formula	symmetry	theory	absorption of a small sphere in water (400 to 700 nm) [μm²/μm³]	absorption of a small sphere in water (700 to 1350 nm) [μm²/μm³]
AgGa5Al6	#12	DFT (r2SCAN)	2.8	0.76
BaIn2Al2	P4/nmm	DFT (r2SCAN)	11	4.6
RhPt3Zn	#63	DFT (r2SCAN)	11	2.8
Hf8Si	#139	DFT (r2SCAN)	16	4.4
Y5Ir2Ag	#140	DFT (r2SCAN)	20	4.7
Ca2La4Sb3N2	#139	r2SCAN+rVV10	7.1	2.7
CuAu2Zn4	#166	DFT (r2SCAN)	26	1.5
Nb4CoGe	#124	DFT (r2SCAN)	10	3.6
La2Ni2In3	#12	DFT (r2SCAN)	17	5.4
Ca2Au3Si	Cm	DFT (r2SCAN)	19	5.7
YScAs	#139	DFT (r2SCAN)	14	8.3
Ca2Pd3ZnAs4	#115	DFT (r2SCAN)	22	8.2